Calculated properties

Hf2TiNbSi8 (C222) by PBEsol => density of states within about 0.4 eV of the Fermi level 0.265 states/eV per atom
lead dioxide (PbO2) (Pnma), platinum substituting for lead, 1/8 substitution by LDA (remark: doubtful: the average over energy may be far from the value at the Fermi level itself, and can even change the other way) => density of states within about 0.4 eV of the Fermi level 0.285 states/eV per atom
Zr3MgN (Pmmm), oxygen substituting for nitrogen, 1/6 substitution by r2SCAN => density of states within about 0.4 eV of the Fermi level 0.563 states/eV per atom
Sn2Pd3Mg2 (R3m) by mBEEF => density of states within about 0.4 eV of the Fermi level 0.366 states/eV per atom
GaCu2Zr (P63/mmc), niobium substituting for zirconium, 1/8 substitution by r²SCAN+SOC => density of states within about 0.4 eV of the Fermi level 0.395 states/eV per atom
Ru2Co2PtAl5 (P4mm), neutral Al vacancy (site 1 of 5), 40-atom cell by PBEsol => density of states within about 0.4 eV of the Fermi level 0.557 states/eV per atom, largest spin moment on one atom 0.000 μB
Ru7B3 (P63mc) by HSE06 => density of states within about 0.4 eV of the Fermi level 0.609 states/eV per atom
ZnAg2La4Mg (C2/m) by r²SCAN+D4 => density of states within about 0.4 eV of the Fermi level 1.012 states/eV per atom
Cu2Pt2Y (I4/mmm) by vdW-DF-C09 => density of states within about 0.4 eV of the Fermi level 0.348 states/eV per atom
MnPd6Al (P4/mmm), neutral Al-on-Mn antisite, 32-atom cell by r2SCAN => density of states within about 0.4 eV of the Fermi level 0.742 states/eV per atom, spin polarisation near the Fermi level -1.25 %, net spin moment of the cell 13.81 μB, largest spin moment on one atom 4.240 μB
SnPt6Nb (P4/mmm) by PBEsol => density of states within about 0.4 eV of the Fermi level 0.616 states/eV per atom
Ga2Au2Ni (P3m1) by BEEF-vdW => density of states within about 0.4 eV of the Fermi level 0.408 states/eV per atom